{"compound": "monoclinic HfO2", "system": "defect pair of substitutional C on the O site and substitutional Sn on the Hf site, charge +1, spin 1/2, on the O site with 3 Hf at a mean 2.08 Å, about C1 symmetry, nucleus: Hf with 7 O at 2.04 to 2.25 Å, 3.07 Å from the atom with the most spin", "method": "HSE", "remark": "this charge is never the stable one; the isotropic part lacks core polarization", "Hf-177 isotropic HFCC [MHz]": 20.1, "¹⁷⁷Hf anisotropic hyperfine parameter b (A∥ = a + 2b) [MHz]": 1.54}
{"compound": "HfZrO4", "space_group": "#7", "system": "defect pair of substitutional C on the O site and substitutional Y on the Zr site, polar orthorhombic phase, Hf and Zr in alternate (001) planes, charge +2, spin 1/2, on the O site with 2 Hf and 2 Zr at a mean 2.19 Å, about C1 symmetry, nucleus: Hf with 7 O at 2.03 to 2.27 Å, 3.23 Å from the atom with the most spin", "method": "HSE", "remark": "the isotropic part lacks core polarization", "Hf-177 isotropic HFCC [MHz]": 29.8, "¹⁷⁷Hf anisotropic hyperfine parameter b (A∥ = a + 2b) [MHz]": 1.90}